Formula  Symmetry  System  Functional  Remark  Lowest q = 0 optical phonon frequency ν<sub>opt</sub> (minus sign if imaginary) [cm⁻¹]
HgZnTe2  I-42d  at 1.5 GPa  Stillinger-Weber (force field)  -  60.09
AuRh  P-6m2  -  hybrid DFT (HSE06)  -  79.35
ScSeF  C2/m  -  vdW-DF  -  87.30
Mn<sub>4</sub>CoPd  P4/mmm  -  DFT (PBEsol)  doubtful: the run may have ended in a false, metastable or unconverged electronic or spin state  -755.5
Ge3SeTe2  C2/c  -  PET-OMat-S (machine-learned potential)  -  -103.9
GaAlB<sub>2</sub>P<sub>4</sub>  Amm2  biaxial ε<sub>∥</sub> = -3%, (001) plane  PBEsol+D3(BJ)  -  82.52
CdGeP<sub>2</sub> chalcopyrite  -  -  hybrid DFT (HSE06)  -  66.90
Rb2ScO6Cl  Fm-3m  -  MACE-MPA-0 (machine-learned potential)  -  -455.2
Sc<sub>2</sub>S<sub>2</sub>BrI  Pmm2  -  PET-OMat-S+D3(BJ) (machine-learned potential)  -  58.09
BaIrSiO6  P312  -  SevenNet-l3i5 (machine-learned potential)  -  84.99
scheelite ZrGeO<sub>4</sub>  -  biaxial ε<sub>∥</sub> = -0.75%, (001) plane  DFT (r2SCAN)  -  168.5
In<sub>2</sub>Ga<sub>3</sub>As<sub>2</sub>Sb<sub>3</sub>  R3m  biaxial ε<sub>∥</sub> = -0.5%, (10-10) plane  DFT (r2SCAN)  -  30.29